Computed values

| formula | space group | system | method | remark | result |
|---|---|---|---|---|---|
| HfNi₂B₂ | I4/mmm | point defect Zr_Hf, substituted fraction x = 1/5 | TASK | - | density of states within about 0.4 eV of the Fermi level 0.490 states/eV per atom |
| Pd₅BiSe₂ | I4/mmm | 2D sheet, 1 layer thick | LDA | doubtful: it includes the strain energy of another functional's geometry | formation energy -0.1 eV per atom |
| HoNi2Ge2 | I4/mmm | (100) surface, 4.0 Å film | PBEsol+SOC | not the ground state; doubtful | work function 4.2 eV |
| MgGeN₂ (magnesium germanium nitride) | I4̄2d | (110)-oriented surface, t_film = 6.6 Å | LDA | - | electron affinity 3.7 eV |
| Ni₃InSnS₂ | R3̄m | - | r2SCAN | - | density of states within about 0.4 eV of the Fermi level 0.440 states/eV per atom |
| MgAg₆Al | P4/mmm | neutral point defect Vac_Al, 32-atom simulation cell | HSE06 | - | density of states within about 0.4 eV of the Fermi level 0.251 states/eV per atom |
| (100)-oriented ordered Cd₀.₅Hg₀.₅S surface | Pna2₁ | t_film = 7.2 Å | sX-LDA | - | electron affinity 4.6 eV |
| (100)-oriented BeZnGe₂As₄ surface | I4̄ | t_film = 8.3 Å | SOGGA | - | calculated smallest direct gap 0.597 eV |
| Sc₂IrAg | Fm3̄m | neutral point defect Vac_Ag, 32-atom supercell, referenced to the pure elements | HSE06 | doubtful: it includes the strain energy of another functional's geometry | formation energy 0.4 eV |
| MgY₂O₄ | Imma | point defect Sr_Y (6-fold site), substituted fraction x = 1/8 | AM05 | doubtful: the moment doesn't fit the electron count, so bands are partly filled on this k-mesh | net spin moment of the cell 0.898 μB; largest spin moment on one atom 0.124 μB |
| Rb₃MgH₅ | I4/mcm | point defect Sb_Mg, substituted fraction x = 1/4 | r2SCAN+D3(BJ) | - | calculated widest gap near the Fermi level 1.009 eV; calculated gap between filled and empty levels 1.009 eV |
| LiCN₄H₂O | P1̄ | - | rVV10 | - | volume 10 Å³ per atom |
| Ca₄Au₂Ge | R3̄m | - | MACE-MPA-0 (machine-learned potential) | - | volume 27 Å³ per atom |
| SrMg5 | P6/mmm | neutral H interstitial, 72-atom cell | LDA | - | density of states within about 0.4 eV of the Fermi level 0.586 states/eV per atom |
| A15 Ta₃Au | - | point defect Ti_Au, substituted fraction x = 1/8 | r2SCAN | - | substitution energy -0.7 eV |
| Sc₂NiIn | P4/mmm | - | r2SCAN | - | formation energy -0.5 eV per atom |
| Zn2CuAg12 | Immm | - | r2SCAN | - | density 9.990 g/cm³; mean distance to the nearest neighbour 2.799 Å; mean distance from Cu to its 12 nearest neighbours 2.813 Å; mean distance from Zn to its 12 nearest neighbours 2.843 Å |
| Mn3Rh | - | (111) film, about 8 Å thick | r2SCAN | - | density of states within about 0.2 eV of the Fermi level 1.288 states/eV per atom |
| TaMo | C2/m | - | PET-MAD-S 1.6 (machine-learned potential) | - | volume 17 Å³ per atom |
| Sn₆InGe₂₃C₆ | Cm | - | HSE06 | - | density of states within about 0.4 eV of the Fermi level 0.083 states/eV per atom |
| LaAuAsH | P3m1 | (11-20) surface, 6.5 Å film | r2SCAN | doubtful: it includes the strain energy of another functional's geometry | surface energy 0.7 J/m² |
| Sr₂Cu₂Zn | C2/m | point defect Au_Cu, substituted fraction x = 1/14 | SOGGA | doubtful: it includes the strain energy of another functional's geometry | substitution energy -1.2 eV |
| CuAlSTe | Cc | - | PET-OMat-S (machine-learned potential) | - | shear modulus (Hill average) 27.37 GPa; Young's modulus (Hill average) 71.71 GPa; Poisson's ratio (Hill average) 0.310; longitudinal speed of sound in a polycrystal 4.679 km/s; transverse speed of sound in a polycrystal 2.455 km/s; elastic Debye temperature 288.0 K |
| Al3B2N5 | R3m | neutral N vacancy (site 2 of 5), 40-atom cell, from the pure elements | r2SCAN | - | formation energy 4.5 eV |
| Ca2Cu4ZnGe3 | P-4m2 | neutral Ge vacancy (5-fold site), 30-atom cell, from the pure elements | HSE06 | doubtful: it includes the strain energy of another functional's geometry | formation energy 1.5 eV |
| ordered MoSe₁.₇₅S₀.₂₅ | R3m | 2D sheet, 1 layer thick | r2SCAN+rVV10 | doubtful | electron affinity 3.9 eV |
| CuO (cupric oxide) | I4/m | (100)-oriented surface, t_film = 3.4 Å | HSE06 | - | density of states within about 0.2 eV of the Fermi level 0.457 states/eV per atom |
| Mn₂Co₃Ge | P3̄m1 | point defect Ga_Ge, substituted fraction x = 1/6 | PBEsol | - | lattice constant a 3.987 Å; lattice constant c 9.781 Å; mean distance from the doped site to its 8 nearest neighbours 2.466 Å; change in volume per atom -0.162 % |
| Ir3Rh | Pm-3m | - | HSE03 | doubtful | mean Fermi velocity 6.584 10⁵ m/s |
| Ba₃AuAg₃ | - | film with its surfaces parallel to the (100) planes, thickness: approx. 11 Å, indexing: ordered cell | HISS+SOC | - | calculated band gap 0.0 eV |
| (001)-oriented Au₅Cu₆Zn surface | Immm | t_film = 11.8 Å | PBEsol | - | work function 4.9 eV |
| GaAl6P4As3 | R3m | neutral As vacancy (site 1 of 3), 42-atom cell, from the pure elements | PBEsol+D3(BJ) | doubtful: it includes the strain energy of another functional's geometry | formation energy 3.9 eV |